DFT results

Q: What does HSE06 + transition-state theory with a kT/h prefactor give for a Si DB backed by three N atoms near the interface of Si$_{3}$N$_{4}$ with the polar faces of Al$_{0.25}$Ga$_{0.75}$N (5.1 Å into the amorphous Si3N4 from interface 2, the N face, (000-1), of Al0.25Ga0.75N against Si3N4, total charge 0, reaction: Si-H → bare Si + H on a nearby anion) (remark: one path at one site in one model; not checked against measurements)?
A: The log10 of the zero-point-corrected forward rate per second (at 125 °C) is -12.8, the log10 of the zero-point-corrected forward rate per second (at 400 °C) is -2.1, the log10 of the zero-point-corrected reverse rate per second (at 125 °C) is 6.1 and the log10 of the zero-point-corrected reverse rate per second (at 400 °C) is 9.1.

Task: estimate the r²SCAN+rVV10 + transition-state theory with a kT/h prefactor result for an O dangling bond (backed by two Hf) near the interface of amorphous HfO2 on monolayer WSe2 (1.2 Å into the amorphous HfO2 from interface 2, total charge 0, reaction: O-H + H′2 → O-H′ + HH′) (remark: one path at one site in one model; an end point may not be fully relaxed; more than one step, with one saddle converged; not checked against measurements).
Answer: log10 of the zero-point-corrected forward rate per second (at 125 °C) 1.3, log10 of the zero-point-corrected forward rate per second (at 400 °C) 6.3, log10 of the zero-point-corrected reverse rate per second (at 125 °C) 1.3 and log10 of the zero-point-corrected reverse rate per second (at 400 °C) 6.3

Q: What does HISS + transition-state theory with a kT/h prefactor give for an O vacancy near the interface of SiO$_{2}$ on polar GaN surfaces (1.1 Å into the amorphous SiO2 from interface 2, the N face, (000-1), of GaN against SiO2, total charge 0, reaction: Si-Si + HF → Si-F + H-Si) (remark: one path at one site in one model; more than one step, with one saddle converged; not checked against measurements)?
A: The log10 of the zero-point-corrected forward rate per second (at 125 °C) is -12.3, the log10 of the zero-point-corrected forward rate per second (at 400 °C) is -1.8, the log10 of the zero-point-corrected reverse rate per second (at 125 °C) is -12.5 and the log10 of the zero-point-corrected reverse rate per second (at 400 °C) is -1.9.

Q: What does HISS + transition-state theory with a kT/h prefactor give for V_O near the HfSiO$_{4}$/Si(001) interface (7.1 Å into the amorphous HfSiO4 from interface 1, the upper (001) face of Si against HfSiO4, total charge +1, reaction: H in the O vacancy → the vacancy + H on a nearby anion) (remark: one path at one site in one model; not checked against measurements)?
A: The log10 of the zero-point-corrected forward rate per second (at 125 °C) is -23.2 and the log10 of the zero-point-corrected forward rate per second (at 400 °C) is -8.2.

Task: estimate the r²SCAN+rVV10 + transition-state theory with a kT/h prefactor result for a normal Si-N bond near the interface of a nitrided SiO$_{2}$ layer on the polar faces of 4H-SiC (0.3 Å into the amorphous SiO2 from interface 1, the Si face, (0001), of 4H-SiC against nitrided SiO2, total charge 0, reaction: among the atoms of Si-N + HCl, a step that breaks Si-C and Cl-H and forms Si-Cl, Si-C and N-H) (remark: one path at one site in one model; a more direct path may be much lower; more than one step, with one saddle converged; the reactants have a lower arrangement; not checked against measurements).
Answer: log10 of the zero-point-corrected forward rate per second (at 125 °C) 9.2 and log10 of the zero-point-corrected forward rate per second (at 400 °C) 11.0

Q: What does HSE06 + transition-state theory with a kT/h prefactor give for an unbroken Al-O bond near the Al$_{2}$O$_{3}$-on-4H-SiC(0001) interface (1.3 Å into the amorphous Al2O3 from interface 1, the Si face, (0001), of 4H-SiC against Al2O3, total charge 0, reaction: among the atoms of Al-O + HF, a step that breaks O-H and forms O-H) (remark: one path at one site in one model; a more direct path may be much lower; not checked against measurements)?
A: The log10 of the zero-point-corrected forward rate per second (at 125 °C) is 0.2, the log10 of the zero-point-corrected forward rate per second (at 400 °C) is 5.6, the log10 of the zero-point-corrected reverse rate per second (at 125 °C) is 5.2 and the log10 of the zero-point-corrected reverse rate per second (at 400 °C) is 8.6.

Q: What does r²SCAN+rVV10 + transition-state theory with a kT/h prefactor give for a regular Al-O bond near the interface of Al2O3 on Si(001) (1.8 Å into the amorphous Al2O3 from interface 1, the upper (001) face of Si against Al2O3, total charge 0, reaction: Al-O + H2 → Al-H + H-O) (remark: one path at one site in one model; not checked against measurements)?
A: The log10 of the zero-point-corrected forward rate per second (at 125 °C) is -6.1, the log10 of the zero-point-corrected forward rate per second (at 400 °C) is 1.9, the log10 of the zero-point-corrected reverse rate per second (at 125 °C) is 8.2 and the log10 of the zero-point-corrected reverse rate per second (at 400 °C) is 10.4.

Task: estimate the r²SCAN + transition-state theory with a kT/h prefactor result for an In dangling bond (backed by two P and one O) near the interface of Al2O3 on In-terminated InP(001) (0.5 Å into the InP from interface 1, the upper cation-terminated (001) face of InP against Al2O3, total charge -1, reaction: In-H + H in a bond of the channel → bare In + H2) (remark: one path at one site in one model; the bonds that change differ from those named; not checked against measurements).
Answer: log10 of the zero-point-corrected forward rate per second (at 125 °C) 4.2, log10 of the zero-point-corrected forward rate per second (at 400 °C) 8.0, log10 of the zero-point-corrected reverse rate per second (at 125 °C) -1.8 and log10 of the zero-point-corrected reverse rate per second (at 400 °C) 4.4

Q: What does r²SCAN + transition-state theory with a kT/h prefactor give for V_O near the GeO$_{2}$/Ge(001) interface (1.9 Å into the amorphous GeO2 from interface 1, total charge 0, reaction: Ge-Ge + H2O → Ge-OH + H-Ge) (remark: one path at one site in one model; may include a change elsewhere in the stack; not checked against measurements)?
A: The log10 of the zero-point-corrected forward rate per second (at 125 °C) is -7.2 and the log10 of the zero-point-corrected forward rate per second (at 400 °C) is 1.2.

Q: What does RPBE + transition-state theory with a kT/h prefactor give for an intact Al–O bond close to the Al$_{2}$SiO$_{5}$/GaN(0001) interface (1.4 Å into the amorphous Al2SiO5 from interface 1, the Ga face, (0001), of GaN against Al2SiO5, total charge 0, reaction: Al-O + H2 → Al-H + H-O) (remark: one path at one site in one model; the bonds that change differ from those named; not checked against measurements)?
A: The log10 of the zero-point-corrected forward rate per second (at 125 °C) is -17.7, the log10 of the zero-point-corrected forward rate per second (at 400 °C) is -5.0, the log10 of the zero-point-corrected reverse rate per second (at 125 °C) is 8.5 and the log10 of the zero-point-corrected reverse rate per second (at 400 °C) is 10.6.

Task: estimate the HISS + transition-state theory with a kT/h prefactor result for an N dangling bond (backed by three Si) near the interface of Si3N4 on Si(111) (5.2 Å into the amorphous Si3N4 from interface 1, total charge 0, reaction: N-H + H′2 → N-H′ + HH′) (remark: one path at one site in one model; more than one step, with one saddle converged; not checked against measurements).
Answer: log10 of the zero-point-corrected forward rate per second (at 125 °C) -7.7, log10 of the zero-point-corrected forward rate per second (at 400 °C) 1.0, log10 of the zero-point-corrected reverse rate per second (at 125 °C) -7.7 and log10 of the zero-point-corrected reverse rate per second (at 400 °C) 1.0

Task: estimate the HSE06 + transition-state theory with a kT/h prefactor result for a Ge dangling bond backed by two Si and one Ge near the interface of SiO$_{2}$ on relaxed Si$_{0.25}$Ge$_{0.75}$(001) (1.4 Å into the Si0.25Ge0.75 from interface 1, total charge 0, reaction: Ge• + HCl → Ge-Cl + H) (remark: one path at one site in one model; the released atom ends up bonded, not free; not checked against measurements).
Answer: log10 of the zero-point-corrected forward rate per second (at 125 °C) 3.4, log10 of the zero-point-corrected forward rate per second (at 400 °C) 7.5, log10 of the zero-point-corrected reverse rate per second (at 125 °C) 0.8 and log10 of the zero-point-corrected reverse rate per second (at 400 °C) 6.0

Q: What does r²SCAN + transition-state theory with a kT/h prefactor give for an O vacancy near the interface of HfO2/SiO2 on Si0.75Ge0.25(001) strained to Si (1.2 Å into the amorphous SiO2 from interface 1, the upper (001) face of Si0.75Ge0.25 against SiO2, total charge 0, reaction: Si-Si + HF → Si-F + H-Si) (remark: one path at one site in one model; may include a change elsewhere in the stack; not checked against measurements)?
A: The log10 of the zero-point-corrected forward rate per second (at 125 °C) is 2.7, the log10 of the zero-point-corrected forward rate per second (at 400 °C) is 7.1, the log10 of the zero-point-corrected reverse rate per second (at 125 °C) is -27.9 and the log10 of the zero-point-corrected reverse rate per second (at 400 °C) is -11.0.

Task: estimate the RPBE + transition-state theory with a kT/h prefactor result for O-vacancy defect near the interface of an amorphous La$_{2}$O$_{3}$ film on amorphous SiO$_{2}$ (1.2 Å into the amorphous SiO2 from interface 1, total charge 0, reaction: Si-Si + HF → Si-F + H-Si) (remark: one path at one site in one model; may include a change elsewhere in the stack; not checked against measurements).
Answer: log10 of the zero-point-corrected forward rate per second (at 125 °C) -3.4 and log10 of the zero-point-corrected forward rate per second (at 400 °C) 3.5

Q: What does HSE06+D3(BJ) + transition-state theory with a kT/h prefactor give for an O vacancy near the interface of amorphous SiO2 on monolayer MoS2 (8.0 Å into the amorphous SiO2 from interface 1, total charge 0, reaction: Si-Si + H2 → Si-H + H-Si) (remark: one path at one site in one model; may include a change elsewhere in the stack; not checked against measurements)?
A: The log10 of the zero-point-corrected forward rate per second (at 125 °C) is -14.3, the log10 of the zero-point-corrected forward rate per second (at 400 °C) is -3.0, the log10 of the zero-point-corrected reverse rate per second (at 125 °C) is -25.2 and the log10 of the zero-point-corrected reverse rate per second (at 400 °C) is -9.4.

Q: What does RPBE + transition-state theory with a kT/h prefactor give for a regular Si-Si bond near the interface of SiO$_{2}$ on relaxed Si$_{0.5}$Ge$_{0.5}$(001) (0.7 Å into the Si0.5Ge0.5 from interface 2, total charge 0, reaction: Si-Si + HF → Si-F + H-Si) (remark: one path at one site in one model; not checked against measurements)?
A: The log10 of the zero-point-corrected forward rate per second (at 125 °C) is -2.6, the log10 of the zero-point-corrected forward rate per second (at 400 °C) is 4.0, the log10 of the zero-point-corrected reverse rate per second (at 125 °C) is -4.7 and the log10 of the zero-point-corrected reverse rate per second (at 400 °C) is 2.7.